DFT results

| Formula | Symmetry | System | Functional | Remark | Result | measured |
|---|---|---|---|---|---|---|
| intermetallic Mn8Ir(100) | I4/mmm | - | r2SCAN meta-GGA | - | E_vac − E_F 3.7 eV | - |
| Hf (hafnium metal) | Im-3m | (100) slab | r2SCAN meta-GGA | - | E_vac − E_F 3.2 eV | Hf (β, Im-3m): work function = 3.53 eV |
| NaScGe2O6 | C2/c | - | r2SCAN meta-GGA | - | frequency of the highest optical mode at q = 0 neglecting LO–TO splitting 911 cm-1; relative contribution of the most intense infrared peak in the range 770–1250 cm⁻¹ to the total intensity of the whole spectrum 16 %; integrated intensity of the strongest infrared band in the 770–1250 cm⁻¹ region 1127 km/mol per formula unit; volume-normalised total infrared band strength in the range 770–1250 cm⁻¹ 17.66 km/mol per Å³ | - |
| ZnInAsTe | R3m | - | r²SCANh, of the electrons alone, at long wavelengths | - | optical birefringence 0.037; optical index n 3.073 | - |
| Sc4Zr3O12 | R3 | - | r2SCAN meta-GGA | - | bulk elastic modulus 199 GPa | - |
| Cs2WO4 | Pnma | (012) surface | r²SCAN+rVV10 | perhaps lowered by a distortion | γ_surf 0.4 J/m^2 | - |
| intermetallic Li8In3 | R-3m | - | r²SCAN+rVV10 | - | magnetic moment 0.0 μB per atom | - |
| Ni3TeO6 | R3 | - | r²SCAN with the gap of HSE06, with independent particles | - | film extinction coefficient at 365 nm 0.00; index of refraction of the film at 365 nm 2.44 | - |
| intermetallic Y4MgCu | F-43m | - | r2SCAN meta-GGA | - | average volume per atom 28 Å³ per atom | - |
| silver zinc gallium selenide (AgZnGaSe3) | Cm | - | strained cells' stresses (r²SCAN) | - | longitudinal (P-wave) modulus fed into AMSET 89 GPa | - |
| intermetallic Y4PtGa3 | Imm2 | - | isotropic Eliashberg theory in r²SCAN | - | isotropic Eliashberg T_c 0.1 K | - |
| calcium erbium telluride (Ca2Er3Te6) | C2/m | - | DFT (PBEsol) | - | resistivity of a square wire of width 8 nm at 300 K 75.2 μΩ-cm | - |